DFT results

formula  system  method  remark  electronic reaction energy [eV]  reaction free energy with each gas at 1 bar (200 °C) [eV]  reaction free energy with each gas at 1 bar (300 °C) [eV]  reaction free energy with each gas at 1 bar (400 °C) [eV]
reaction Mo(acac)3(g) + 9/2 N2H4(g) → Mo(s) + 9 HCN(g) + 6 CO(g) + 15 H2(g)  acac: acetylacetonate  RPBE//rev-vdW-DF2  this method missed its lab check, putting depositions too far uphill  17.74  -3.05  -6.50  -9.97
deposition reaction RuO₄ + 4 CO → Ru + 4 CO₂ (solid Ru, all other species gaseous)  -  optB88-vdW//rev-vdW-DF2  this method missed its lab check, putting depositions too far uphill  -9.13  -7.86  -7.65  -7.44